Calculated properties

[r2SCAN + harmonic transition-state theory] IrSi in Pnma, No. 62, O_i migration, in the fastest direction, along [010], under 1 bar of O2, as if the solution stayed dilute and no compound formed (remark: not checked against measurements; one hop wasn't confirmed by a DFT saddle, so a barrier may be higher): log10 permeability in atoms/(m·s) at 100 °C = 11.3, log10 permeability in atoms/(m·s) at 400 °C = 14.0, log10 permeability in atoms/(m·s) at 800 °C = 15.2